Compound  Symmetry  Case  Method  Remark  Result  expt.
ordered W<sub>0.75</sub>Mo<sub>0.25</sub>O<sub>3</sub>  P4/mmm, tetragonal  -1% (110) biaxial strain  DFT (LDA)  -  lattice constant a 7.564 Å; lattice constant c 3.748 Å; density 6.502 g/cm³; mean distance to the nearest neighbour 1.881 Å; shortest distance from O to its first shell of neighbours 1.874 Å; longest distance from O to its first shell of neighbours 1.897 Å  -
O<sub>9</sub>Pb<sub>3</sub>Ru<sub>2</sub>Sn  P4/mmm, tetragonal  -  DFT-PBEsol  -  lattice constant a 3.987 Å; lattice constant c 11.94 Å; density 9.505 g/cm³; mean distance to the nearest neighbour 2.132 Å; shortest distance from Ru to its first shell of neighbours 1.929 Å; longest distance from Ru to its first shell of neighbours 1.993 Å  -
cubic Ag<sub>2</sub>O  Pn-3m, cubic  +0.75% uniaxial strain parallel to [110]  HSE03  -  computed smallest direct gap 0.980 eV  unstrained Ag2O (Pn-3m): band gap = 1.35 eV (approximate)
ordered AlP<sub>0.25</sub>Sb<sub>0.75</sub>  Pmm2, orthorhombic  -1% (001) biaxial strain  DFT-PBEsol  -  energy relative to the unstrained cell 1.554 meV/atom; mean in-plane stress, positive in tension -0.916 GPa  -
Cd<sub>2</sub>SeTe<sub>2</sub>Zn  P3m1, trigonal  -0.75% (0001) biaxial strain  Stillinger-Weber (force field)  without LO-TO splitting  highest zone-center phonon 270 cm⁻¹  -
O<sub>6</sub>PbSnTi<sub>2</sub>  Pmm2, orthorhombic  -  SevenNet-l3i5 (machine-learned potential)  without LO-TO splitting  highest zone-center phonon 653 cm⁻¹  -
WReSe2Te2  P3m1  -  PBE+D3(BJ)  -  formation energy -0.10 eV per atom  -
MoNbSi<sub>8</sub>W<sub>2</sub>  P2/m, monoclinic  +0.5% (010) biaxial strain  DFT-PBE  -  density of states within about 0.4 eV of the Fermi level 0.210 states/eV per atom  -
NbReS<sub>4</sub>  P-6m2, hexagonal  P = 1 GPa  rev-vdW-DF2  -  lattice constant a 3.266 Å; lattice constant c 11.66 Å; density 6.278 g/cm³; mean distance to the nearest neighbour 2.432 Å; shortest distance from S to its first shell of neighbours 2.402 Å; longest distance from S to its first shell of neighbours 2.462 Å  -
ordered Na<sub>0.4</sub>Li<sub>0.6</sub>F  I4/mmm, tetragonal  (001)-plane biaxial strain: +3%, cell clamped out of plane  DFT-PBE  doubtful  hole mass (harmonic mean over directions) 3.807 m_e  -
CuNi4FeS8  F-43m  +1% uniaxial strain along [111]  DFT-PBE  -  density of states within about 0.4 eV of the Fermi level 0.576 states/eV per atom  -
ordered Ge<sub>0.25</sub>Si<sub>0.75</sub>O<sub>2</sub>  Pmmm, orthorhombic  +1.6% (001) biaxial strain  GLLB-SC  -  hole mass (harmonic mean over directions) 1.572 m_e  -
CHf<sub>3</sub>N<sub>4</sub>Zr<sub>2</sub>  R3m, rhombohedral  -  PET-OMat-S (machine-learned potential)  -  elastic constant C44 164.8 GPa; Poisson's ratio (Hill average) 0.251; longitudinal speed of sound in a polycrystal 6.329 km/s; transverse speed of sound in a polycrystal 3.650 km/s; elastic Debye temperature 526.4 K  -
CuPt-ordered GaP<sub>0.5</sub>As<sub>0.5</sub>  R3m, rhombohedral  -  DFT-PBE  -  formation energy -0.38 eV per atom  -
Bi<sub>2</sub>GaTl  P4/mmm, tetragonal  -  SevenNet-0 (machine-learned potential)  without LO-TO splitting  highest zone-center phonon 57 cm⁻¹  -
In2GaSb3  Cc  +1% biaxial strain in the (010) plane  DFT-PBE  -  energy relative to the unstrained cell 1.541 meV/atom; mean in-plane stress, positive in tension 0.757 GPa  -
NSTa  C2/m, monoclinic  -  SevenNet-l3i5 (machine-learned potential)  doubtful: it relaxed to a cell whose proportions differ from the given one's by over 8%  shear modulus (Hill average) 10.20 GPa; Young's modulus (Hill average) 26.39 GPa; Poisson's ratio (Hill average) 0.294; longitudinal speed of sound in a polycrystal 2.365 km/s; transverse speed of sound in a polycrystal 1.278 km/s; elastic Debye temperature 156.2 K  -
B<sub>4</sub>Rh<sub>5</sub>  P6<sub>3</sub>/mmc, hexagonal  -1.2% (10-10) biaxial strain  PET-MAD-S 1.6 (machine-learned potential)  -  energy relative to the unstrained cell 2.922 meV/atom; mean in-plane stress, positive in tension -3.657 GPa  -
GeHf<sub>2</sub>O<sub>8</sub>Si  C2/m, monoclinic  -  DFT-PBEsol  -  computed smallest direct gap 1.380 eV  -
S<sub>7</sub>SeV<sub>2</sub>W<sub>2</sub>  Pm, monoclinic  -  PBE+D3(BJ)  -  mean distance from the W site to its 6 nearest neighbours 2.434 Å  -
As<sub>2</sub>PPd<sub>4</sub>SbSr<sub>2</sub>  P4mm, tetragonal  -  revPBE  -  density of states within about 0.2 eV of the Fermi level 0.426 states/eV per atom  -
InN<sub>3</sub>Sc<sub>2</sub>  P-3m1, trigonal  -  PW91  doubtful: it includes the strain energy of another functional's geometry  formation energy -1.17 eV per atom  -
In2Ga6Se5S3  P3m1  -0.8% uniaxial strain along [11-20]  HSE06@PBE  -  computed smallest direct gap 1.548 eV  -
Cl<sub>8</sub>HgLi<sub>6</sub>  Fm-3m, cubic  -  DFT-PBE  -  density 3.022 g/cm³; mean distance to the nearest neighbour 2.627 Å; lattice constant a 10.49 Å; mean distance from the Hg site to its 6 nearest neighbours 2.672 Å  -
Au<sub>2</sub>Ti  I4/mmm, tetragonal  (001)-plane biaxial strain: +1.6%, cell clamped out of plane  MACE-MPA-0 (machine-learned potential)  -  energy relative to the unstrained cell 10.05 meV/atom; mean in-plane stress, positive in tension 5.473 GPa  -
GeO<sub>8</sub>Sn<sub>2</sub>Ti  P-1, triclinic  -  LDA+U  -  volume 11.0 Å³ per atom  -
Ce<sub>2</sub>O<sub>6</sub>Ti  P-3m1, trigonal  -  MACE-MPA-0+D3(BJ) (machine-learned potential)  -  shear modulus (Hill average) 68.96 GPa; Young's modulus (Hill average) 185.4 GPa; elastic constant C11 282.1 GPa; elastic constant C12 149.5 GPa; elastic constant C13 168.7 GPa; elastic constant C33 251.8 GPa  -
Hf4CN2  Cmme  at 2.5 GPa  DFT (r2SCAN)  -  density of states within about 0.4 eV of the Fermi level 0.451 states/eV per atom  -
InAlN2  Cm  -  DFT (r2SCAN)  -  electron effective mass 0.20 electron masses  -
LaO<sub>4</sub>Ta  P-4m2, tetragonal  constrained to the YTaO<sub>4</sub> lattice  DFT-PBE  -  mean distance to the nearest neighbour 2.151 Å; mean distance from the La site to its 4 nearest neighbours 2.285 Å  -
stannite CdCu<sub>2</sub>Se<sub>4</sub>Sn  -  -  LAK  -  computed band gap 0.20 eV  band gap = 0.9 eV (stannite, 298 K)
CoMnNiPt  Pmmm, orthorhombic  -2.25% (100) biaxial strain  DFT-PBEsol  -  lattice constant a 3.667 Å; lattice constant b 3.535 Å; lattice constant c 3.596 Å; density 13.10 g/cm³; mean distance to the nearest neighbour 2.521 Å; shortest distance from Pt to its first shell of neighbours 2.521 Å  -